DFT results

Nd2AgSe in Cmcm
functional: r2SCAN+rVV10
remark: 4f moments left out
magnetic moment per atom: 0.00 μB per atom

Ti2VO4 in C2/m, (101) facet
functional: r2SCAN+U
surface formation energy: 1.18 J m-2

ZrCoNi in Imma
functional: r2SCAN meta-GGA
G: 71 GPa
E: 185 GPa

BaBi2O4 in C2/m
functional: r2SCAN meta-GGA
G: 12 GPa
E: 30 GPa

alpha-FeB2O4, neutral oxygen vacancy
functional: r2SCAN meta-GGA
ΔM_tot per vacancy: 0.00 μ_B

AgGe3S8F48 in C2/m
functional: r2SCAN+rVV10
remark: the magnetic order is undecided
magnetic moment per atom: 0.02 μB per atom

BiSb3Te3 in R-3m
functional: r2SCAN+D4
density: 6.84 g/cm3
formation energy ΔE_cp relative to the most competing phases: 8 meV/atom
electronic DOS g(E_F): 0.03 per eV per atom

NiZr2N2 in I4/mmm
functional: r2SCAN meta-GGA
cell volume per atom: 12.1 Å^3/atom